{"compound": "a single W adatom on Mo(110) with Pd in a quarter of its top layer", "method": "transition-state theory on PBEsol with r2SCAN+rVV10's prefactor", "remark": "not checked against measurements; the added element's arrangement is assumed", "rate per path of hopping in the easiest direction (25 °C) [s⁻¹]": 1e-10, "rate per path of hopping in the easiest direction (100 °C) [s⁻¹]": 3e-06, "rate per path of hopping in the easiest direction (250 °C) [s⁻¹]": 0.37, "rate per path of hopping in the easiest direction (400 °C) [s⁻¹]": 250}
{"compound": "single W adatom on Au-substituted Ru(0001) (Au in 1/4 of the top layer)", "method": "transition-state theory on r2SCAN+rVV10", "remark": "not checked against measurements; the slab's magnetism may be an artefact; the added element's arrangement is assumed", "rate per path of hopping in the easiest direction (25 °C) [s⁻¹]": 4.4e-25, "rate per path of hopping in the easiest direction (100 °C) [s⁻¹]": 1.1e-17, "rate per path of hopping in the easiest direction (250 °C) [s⁻¹]": 2.8e-09, "rate per path of hopping in the easiest direction (400 °C) [s⁻¹]": 0.00013}